Calculated properties

Q: What does r²SCAN give for As2CaGa2O7 (space group R32) (remark: signs depend on the cell's orientation)?
A: The purely electronic Pockels coefficient r11 is -0.87 pm/V and the purely electronic Pockels coefficient r41 is 0.00 pm/V.